Sn3Si2C3 in Amm2 was studied in PET-OMAD-S (machine-learned potential), where its lowest optical phonon frequency at Γ (imaginary shown as negative) equals -93.30 cm-1.
Within PBE, ordered CdS0.8Se0.2 in R3m is found to have a calculated direct band gap of 0.671 eV.